Within PBEsol on rescaled r2SCAN geometries, the substitutional-interstitial Cu-N pair (Cu on the Al site) in cubic Al (aluminum) in No. 225 (supercell of 108 sites, pair distance 3.38 Å, 2 shared host neighbours, N with 4 neighbouring Al) (remark: not checked against measurements; takes r2SCAN's k-mesh correction, which is too large for this functional; may not be converged with the k-mesh) is found to have a binding energy (positive if they attract) of 0.036 eV.
Zr adatom on a free-standing 1H-WS2 monolayer with a V_S2 column vacancy (top and bottom S of the same column missing) was studied in RPBE on r2SCAN+rVV10 geometries (remark: the same calculation in r2SCAN+rVV10 missed its lab check), where its binding energy (at its deepest site, against the free atom, positive if bound) equals 5.04 eV, its energy relative to the free atom (at the transition state for passing through) equals 0.24 eV, its energy relative to an adatom on the pristine sheet (at its deepest site) equals -3.28 eV and its energy relative to an adatom on the pristine sheet (at the transition state for passing through) equals 2.00 eV.
one Ga atom on free-standing monolayer h-BN with a six-atom hole (one ring) was studied in HSE06+rVV10 on r2SCAN+rVV10 geometries (remark: the same calculation in r2SCAN+rVV10 missed its lab check), where its binding energy (at its deepest site, against the free atom, positive if bound) equals 4.49 eV and its energy relative to an adatom on the pristine sheet (at its deepest site) equals -4.18 eV.
Within rev-vdW-DF2 on r2SCAN+rVV10 geometries, one Rh atom on free-standing monolayer 1H-WS2 with one S vacancy in the upper face (remark: the same calculation in r2SCAN+rVV10 missed its lab check) is found to have a binding energy (at its deepest site, against the free atom, positive if bound) of 5.01 eV, an energy relative to the free atom (at the transition state for passing through) of 0.44 eV, an energy relative to an adatom on the pristine sheet (at its deepest site) of -2.02 eV and an energy relative to an adatom on the pristine sheet (at the transition state for passing through) of 3.43 eV.
one Ru atom on suspended single-layer 1H-WSe2 containing one W vacancy was studied in rev-vdW-DF2 on r2SCAN+rVV10 geometries (remark: the same calculation in r2SCAN+rVV10 missed its lab check), where its binding energy (at its deepest site, against the free atom, positive if bound) equals 10.42 eV and its energy relative to an adatom on the pristine sheet (at its deepest site) equals -7.91 eV.
Within HSE06+rVV10 on r2SCAN+rVV10 geometries, one Na atom on a free-standing pristine SnS2 monolayer with the octahedral 1T structure (remark: the same calculation in r2SCAN+rVV10 missed its lab check) is found to have a binding energy (at its deepest site, against the free atom, positive if bound) of 2.20 eV and an energy relative to the free atom (at the transition state for passing through) of 1.81 eV.
Within HSE06+rVV10 on r2SCAN+rVV10 geometries, an isolated Rh atom on suspended defect-free single-layer 2H-MoS2, strained 6% biaxially in tension (remark: the same calculation in r2SCAN+rVV10 missed its lab check) is found to have a binding energy (at its deepest site, against the free atom, positive if bound) of 4.01 eV and an energy relative to the free atom (at the transition state for passing through) of -2.45 eV.
Within HSE06+rVV10 on r2SCAN+rVV10 geometries, one Pd atom on suspended graphene with a hexa-vacancy comprising one hexagonal ring (remark: the same calculation in r2SCAN+rVV10 missed its lab check) is found to have a binding energy (at its deepest site, against the free atom, positive if bound) of 5.97 eV and an energy relative to an adatom on the pristine sheet (at its deepest site) of -4.78 eV.